[MACE-MPA-0 (machine-learned potential)] Al₂Co₂Cu (P3m1, No. 156): wavenumber of the lowest-lying optical phonon at the Brillouin zone centre (negative if imaginary) = 122.4 cm-1
[PBEsol] Ag₂NiSn (Pmmn, No. 59): cell length a = 4.545 Å, unit-cell parameter b = 5.504 Å, length of lattice vector c = 5.161 Å, density = 10.11 g/cm³, mean distance to the closest neighbouring atom = 2.716 Å
[PBE] O₆SnSr₂Ti (P4/mmm, No. 123): ΔEf = -2.7 eV/atom
[PBEsol] N₂ScY (P3m1, No. 156): density = 4.439 g/cm³, mean distance to the closest neighbouring atom = 2.179 Å, cell length a = 3.835 Å, length of lattice vector c = 4.755 Å, average distance from the Y site to its 4 nearest neighbors = 2.247 Å